Computed values

| formula | system | functional | remark | Δφ_Bn on switching P from pointing toward the electrode to pointing away from it [eV] |
|---|---|---|---|---|
| shorted capacitor of wurtzite Al0.67Sc0.33N (0001) on Pt(111) and under Ti-ended TiN(111) | 8 cation planes thick, ordered alloy with zigzag chains of the rarer cation, fcc Pt and rock-salt TiN strained to fit the film, abrupt single-domain model, at the bottom electrode | PBEsol on r2SCAN+rVV10 geometries | the same calculation in r2SCAN+rVV10 missed its lab check; the top electrode is strained by up to 5.6%; includes any change in the interface's bonding | -0.36 |
| short-circuited TaN(111)/Ga0.67Sc0.33N(0001)/TaN(111) capacitor with a wurtzite film and N-terminated electrodes | monodomain ordered-alloy ferroelectric (zigzag minority-cation chains) 8 cation layers thick, B1 TaN constrained to its in-plane lattice, abrupt interfaces | PBEsol with a finer k-mesh on r2SCAN+rVV10 geometries | the same calculation in r2SCAN+rVV10 missed its lab check; the electrode is strained by up to 6.5%; an electrode reconstructed; includes any change in the interface's bonding | 0.34 |
| (001)-oriented SrRuO3/P4mm-BaTiO3/SrRuO3 heterostructure with SrO-terminated electrodes under short-circuit boundary conditions | 25 cation-containing layers, TiO2 facing the electrodes, cubic SrRuO3 perovskite strained into registry with the film, atomically abrupt, monodomain | PBEsol with a finer k-mesh on r2SCAN+rVV10 geometries | the same calculation in r2SCAN+rVV10 missed its lab check; a band edge is near the Fermi level in r2SCAN+rVV10, so carriers may spill into the film; includes any change in the interface's bonding | 0.82 |
| a shorted capacitor of wurtzite Al0.67Sc0.33N (0001) between Al(111) electrodes | 8 cation planes thick, ordered alloy with zigzag chains of the rarer cation, fcc Al strained to fit the film, abrupt single-domain model, with 1 N removed and 1 O added for each outermost cation at its top interface, at the top electrode | TASK on r2SCAN+rVV10 geometries | the same calculation in r2SCAN+rVV10 missed its lab check; an electrode reconstructed; carriers spilled into the film in r2SCAN+rVV10, so barriers and fields reflect a pinned band edge, not the interface; includes any change in the interface's bonding | 1.38 |
| shorted metal/Al0.75Sc0.25N/metal structure ((0001)-oriented wurtzite film, Zr(0001) electrodes) | monodomain film with 8 cation planes, chemically ordered with the minority cation in zigzag chains, lattice mismatch taken up by straining the hcp Zr | PBEsol on r2SCAN+rVV10 geometries | the same calculation in r2SCAN+rVV10 missed its lab check; an interface reacted; includes any change in the interface's bonding | -0.83 |
| Pt(111)/w-Al0.67Sc0.33N(0001)/Pt(111) capacitor in short circuit | 8 cation planes thick, ordered alloy with zigzag chains of the rarer cation, fcc Pt strained to fit the film, abrupt single-domain model, with 1/3 N removed and 1/3 O added for each outermost cation at its top interface, at the bottom electrode | RPBE on r2SCAN+rVV10 geometries | the same calculation in r2SCAN+rVV10 missed its lab check; includes any change in the interface's bonding | -0.38 |
| MFM capacitor at 0 V (ferroelectric: tetragonal P4mm PbTiO3 (001), both electrodes: Pt (001)) | 9 cation planes thick, ending in PbO, fcc Pt strained to fit the film, abrupt single-domain model | LDA on r2SCAN+rVV10 geometries | the same calculation in r2SCAN+rVV10 missed its lab check; the film is so thin that its interfaces distort its middle; includes any change in the interface's bonding | 0.27 |
| ferroelectric Pca2_1 Hf0.5Zr0.5O2(001) film sandwiched between Ti-terminated TiN(111) electrodes under short-circuit conditions | 8 cation planes thick, ordered alloy, rock-salt TiN strained to fit the film, abrupt single-domain model, polarization counted from cubic fluorite, with 1 O added for each outermost cation at its top interface, at the bottom electrode | spin-polarized r2SCAN+rVV10 on geometries relaxed without spin | the same calculation in r2SCAN+rVV10 missed its lab check; a band edge is near the Fermi level in r2SCAN+rVV10, so carriers may spill into the film; includes any change in the interface's bonding | 0.36 |
| a shorted capacitor of tetragonal (P4mm) PbZr0.5Ti0.5O3 (001) between SrO-ended SrMoO3(001) electrodes | 17 cation planes thick, ending in (Zr,Ti)O2, ordered alloy, cubic perovskite SrMoO3 strained to fit the film, abrupt single-domain model | PBEsol with a finer k-mesh on r2SCAN+rVV10 geometries | the same calculation in r2SCAN+rVV10 missed its lab check; carriers spilled into the film in r2SCAN+rVV10, so barriers and fields reflect a pinned band edge, not the interface; includes any change in the interface's bonding | 1.45 |
| Rh(111)/w-ZnO(0001)/Rh(111) capacitor in short circuit | single-domain film of 8 cation layers, abrupt interfaces, fcc-Rh coherently strained to the film | PBEsol on r2SCAN+rVV10 geometries | the same calculation in r2SCAN+rVV10 missed its lab check; carriers spilled into the film in r2SCAN+rVV10, so barriers and fields reflect a pinned band edge, not the interface; includes any change in the interface's bonding | -0.65 |
| (001)-oriented SrRuO3/P4mm-PbTiO3/SrRuO3 heterostructure with SrO-terminated electrodes under short-circuit boundary conditions | 17 cation planes thick, ending in TiO2, cubic perovskite SrRuO3 strained to fit the film, abrupt single-domain model, with Sn in place of all the outermost cations at its top interface, at the bottom electrode | RPBE on r2SCAN+rVV10 geometries | the same calculation in r2SCAN+rVV10 missed its lab check; sensitive to spin; a band edge is near the Fermi level in r2SCAN+rVV10, so carriers may spill into the film; carriers spilled into the film in r2SCAN+rVV10, so barriers and fields reflect a pinned band edge, not the interface; includes any change in the interface's bonding | 1.29 |
| ferroelectric Pca2_1 HfO2(001) film sandwiched between B-terminated ZrB2(0001) electrodes under short-circuit conditions | 8 cation layers thick, AlB2-type ZrB2 strained to match the film, abrupt interfaces, single domain, polarization referenced to cubic fluorite | RPBE on r2SCAN+rVV10 geometries | the same calculation in r2SCAN+rVV10 missed its lab check; includes any change in the interface's bonding | -0.71 |
| short-circuited TiN(111)/Al0.67Sc0.33N(0001)/TiN(111) capacitor with a wurtzite film and Ti-terminated electrodes | 8 cation planes thick, ordered alloy with zigzag chains of the rarer cation, rock-salt TiN strained to fit the film, single domain, with 1/3 N added for each outermost cation at its top interface, at the top electrode | spin-polarized r2SCAN+rVV10 on geometries relaxed without spin | the same calculation in r2SCAN+rVV10 missed its lab check; the electrode is strained by up to 5.6%; an interface reacted; carriers spilled into the film in r2SCAN+rVV10, so barriers and fields reflect a pinned band edge, not the interface; includes any change in the interface's bonding | -2.00 |
| Mo(110)/w-Al0.67Sc0.33N(0001)/Mo(110) capacitor in short circuit | thickness 8 cation layers, zigzag-chain ordering of the minority cation, bcc-Mo strained to the film's in-plane lattice, single domain, abrupt interfaces | LDA on r2SCAN+rVV10 geometries | the same calculation in r2SCAN+rVV10 missed its lab check; includes any change in the interface's bonding | -0.32 |
| a shorted capacitor of wurtzite AlN (0001) between Ti(0001) electrodes | 8 cation planes thick, hcp Ti strained to fit the film, single domain | LDA on r2SCAN+rVV10 geometries | the same calculation in r2SCAN+rVV10 missed its lab check; the electrode is strained by up to 5.9%; an interface reacted; includes any change in the interface's bonding | -0.97 |
| ferroelectric o-phase (Pca21) Hf0.5Zr0.5O2 (001) layer between two grounded Mo (110) contacts | 8 cation planes thick, ordered alloy, bcc Mo strained to fit the film, abrupt single-domain model, polarization counted from cubic fluorite, with 1 O removed for each outermost cation at its top interface, at the top electrode | RPBE on r2SCAN+rVV10 geometries | the same calculation in r2SCAN+rVV10 missed its lab check; includes any change in the interface's bonding | 0.85 |
| a shorted capacitor of polar (Pca21) ZrO2 (001) between N-ended VN(111) electrodes | 8 cation planes thick, rock-salt VN strained to fit the film, abrupt single-domain model, polarization counted from cubic fluorite | RPBE on r2SCAN+rVV10 geometries | the same calculation in r2SCAN+rVV10 missed its lab check; the electrode is strained by up to 5.0%; an electrode reconstructed; includes any change in the interface's bonding | -0.47 |
| a shorted capacitor of polar (Pca21) ZrO2 (001) between RhAl(110) electrodes | 8 cation planes thick, CsCl-type RhAl strained to fit the film, abrupt single-domain model, polarization counted from cubic fluorite | TASK on r2SCAN+rVV10 geometries | the same calculation in r2SCAN+rVV10 missed its lab check; includes any change in the interface's bonding | -0.29 |
| Cu(111)/w-Al0.75Sc0.25N(0001)/Cu(111) capacitor in short circuit | 8 cation layers thick, ordered alloy with minority cations in zigzag chains, fcc Cu strained to match the film, abrupt interfaces, single domain | LDA on r2SCAN+rVV10 geometries | the same calculation in r2SCAN+rVV10 missed its lab check; includes any change in the interface's bonding | -0.02 |
| RuAl/Hf0.5Zr0.5O2/RuAl capacitor (polar Pca2_1 (001) film, (110) electrodes, short-circuited) | ferroelectric: ordered alloy, 8 cation layers, single domain, electrodes: CsCl-type RuAl strained to the ferroelectric, interfaces: abrupt, polarization reference: cubic fluorite | spin-polarized r2SCAN+rVV10 on geometries relaxed without spin | the same calculation in r2SCAN+rVV10 missed its lab check; includes any change in the interface's bonding | 0.12 |
| Nb(110)/w-Al0.67Sc0.33N(0001)/Nb(110) capacitor in short circuit | thickness 8 cation layers, zigzag-chain ordering of the minority cation, bcc-Nb strained to the film's in-plane lattice, single domain, abrupt interfaces | PBEsol on r2SCAN+rVV10 geometries | the same calculation in r2SCAN+rVV10 missed its lab check; the electrode is strained by up to 5.1%; includes any change in the interface's bonding | -0.08 |
| short-circuited MIM structure (insulator: wurtzite AlN(0001), electrodes: WSi2(110)) | 8 cation planes thick, tetragonal WSi2 strained to fit the film, abrupt single-domain model | PBEsol with a finer k-mesh on r2SCAN+rVV10 geometries | the same calculation in r2SCAN+rVV10 missed its lab check; an electrode reconstructed; includes any change in the interface's bonding | -0.32 |
| (001)-oriented LaNiO3/P4mm-KNbO3/LaNiO3 heterostructure with NiO2-terminated electrodes under short-circuit boundary conditions | 17 cation-containing layers, KO facing the electrodes, cubic LaNiO3 perovskite strained into registry with the film, atomically abrupt, monodomain | RPBE on r2SCAN+rVV10 geometries | the same calculation in r2SCAN+rVV10 missed its lab check; sensitive to spin; carriers spilled into the film in r2SCAN+rVV10, so barriers and fields reflect a pinned band edge, not the interface; includes any change in the interface's bonding | 0.65 |
| ferroelectric o-phase (Pca21) Hf0.5Zr0.5O2 (001) layer between two grounded Pt (111) contacts | film thickness 8 cation planes, chemically ordered alloy, face-centered cubic platinum strained in-plane to match the film, atomically sharp interfaces, single-domain state, P measured from cubic fluorite | PBEsol with a finer k-mesh on r2SCAN+rVV10 geometries | the same calculation in r2SCAN+rVV10 missed its lab check; the electrode is strained by up to 5.7%; an electrode reconstructed; includes any change in the interface's bonding | -0.12 |